[PET-MAD-S 1.6 (machine-learned potential)] Ta2Nb4AsP5 [Cm, #8], +2% uniaxial deformation along [010], cell otherwise fixed: strain energy = 5.669 meV per atom, uniaxial tensile stress (negative in compression) = 5.571 GPa
[PET-OMat-S (machine-learned potential)] Zr4CAs4 [I4/mmm, #139], biaxial ε_∥ = -1.2%, (001) plane: strain energy = 3.037 meV per atom, average of the two in-plane principal stresses (tension taken as positive) = -1.528 GPa
[PET-MAD-S 1.6 (machine-learned potential)] Ti2Ni [Fd-3m], +2.4% uniaxial strain along [001]: strain energy = 2.026 meV per atom, uniaxial tensile stress (negative in compression) = 1.858 GPa
[SevenNet-l3i5 (machine-learned potential)] HfTiSe2Te2, two-dimensional (2D) nanosheet, uniaxially strained by +1.5% along a shortest lattice vector: strain energy = 1.116 meV per atom, in-plane uniaxial stress (+ tensile, − compressive) = 0.569 N/m
[DFT-PBE] TaNbO5 [Pm, #6], uniaxial [001] strain of -1.5%: strain energy = 1.364 meV per atom, uniaxial tensile stress (negative in compression) = -1.887 GPa
[MACE-MPA-0 (machine-learned potential)] Ag6Cu6Sn3Sb [Pmm2], -4.5% biaxial strain in the (001) plane: strain energy = 17.09 meV per atom, average of the two in-plane principal stresses (tension taken as positive) = -3.372 GPa
[PET-OMat-S (machine-learned potential)] TiPtSTe3, two-dimensional (2D) nanosheet, both in-plane lattice constants changed by -0.75%: strain energy = 0.846 meV per atom, mean normal membrane stress (tension positive) = -0.472 N/m
[PET-OMAD-S (machine-learned potential)] Ga4B3P7 [Cm], +3% uniaxial strain along [001]: strain energy = 9.259 meV per atom, uniaxial tensile stress (negative in compression) = 5.979 GPa
[DFT-PBEsol] delafossite LuAgO2 [R-3m, #166], +1.5% uniaxial deformation along [11-20], cell otherwise fixed: strain energy = 1.689 meV per atom, uniaxial tensile stress (negative in compression) = 2.670 GPa
[MACE-MPA-0 (machine-learned potential)] FePtNi [P3m1, #156], -1.5% biaxial strain in (0001), no Poisson relaxation: strain energy = 9.293 meV per atom, average of the two in-plane principal stresses (tension taken as positive) = -7.817 GPa
[DFT (r2SCAN)] Si2N2O [Cmc21], -3% biaxial strain in the (010) plane, other dimensions held: strain energy = 24.37 meV per atom, average of the two in-plane principal stresses (tension taken as positive) = -11.06 GPa
[DFT-PBE] Ti5Nb [Pmmm, #47], biaxial ε_∥ = -2.4%, (010) plane (remark: doubtful): strain energy = 2.192 meV per atom
[DFT-PBE] ScGaN2 [P4/mmm], +3% biaxial strain in the (001) plane: strain energy = 18.25 meV per atom, average of the two in-plane principal stresses (tension taken as positive) = 8.407 GPa
[DFT (r2SCAN)] BN, sheet, -1.5% biaxial strain in its plane: strain energy = 15.18 meV per atom, mean normal membrane stress (tension positive) = -5.977 N/m
[DFT-PBE] BaPdF4 [I4/mcm, #140], biaxial ε_∥ = -2.25%, (110) plane: strain energy = 5.790 meV per atom, average of the two in-plane principal stresses (tension taken as positive) = -2.029 GPa
[PET-OMat-S (machine-learned potential)] anti-Ruddlesden-Popper Ca4Sb2O [I4/mmm, #139], -3% biaxial strain in (001), no Poisson relaxation: strain energy = 19.55 meV per atom, average of the two in-plane principal stresses (tension taken as positive) = -4.361 GPa
[revPBE] Hg3SSeTe [P3m1, #156], +1.6% biaxial strain in (0001), no Poisson relaxation: strain energy = 4.547 meV per atom, average of the two in-plane principal stresses (tension taken as positive) = 1.384 GPa
[PET-MAD-S 1.6 (machine-learned potential)] ordered Hf0.25Zr0.75O2 [Amm2, #38], uniaxial [001] strain of -4.5%: strain energy = 23.31 meV per atom, uniaxial tensile stress (negative in compression) = -15.72 GPa
[PET-OMat-S (machine-learned potential)] HfTaSe4, two-dimensional (2D) nanosheet, both in-plane lattice constants changed by +1.5%: strain energy = 4.295 meV per atom, mean normal membrane stress (tension positive) = 1.169 N/m
[PET-OMat-S+D3(BJ) (machine-learned potential)] MoSeTe [R3m], +6.75% shear strain between [1-100] and [11-20]: strain energy = 16.90 meV per atom, shear stress component = 3.635 GPa
[DFT-PBEsol] MgAg6Cl8 [Fm-3m, #225], biaxial ε_∥ = +1.6%, (110) plane: strain energy = 1.255 meV per atom, average of the two in-plane principal stresses (tension taken as positive) = 0.605 GPa
[SevenNet-0 (machine-learned potential)] InGa3As3Sb [Amm2, #38], shear strain of +3% between the [010] and [100] directions: strain energy = 1.147 meV per atom, shear stress component = 0.461 GPa
[Stillinger-Weber (force field)] Cd8S3Te5 [P3m1], +1% uniaxial strain along [0001]: strain energy = 0.695 meV per atom, uniaxial tensile stress (negative in compression) = 0.734 GPa
[MACE-MPA-0 (machine-learned potential)] CuFe [P-6m2, #187], biaxial ε_∥ = -3%, (10-10) plane: strain energy = 14.19 meV per atom, average of the two in-plane principal stresses (tension taken as positive) = -6.801 GPa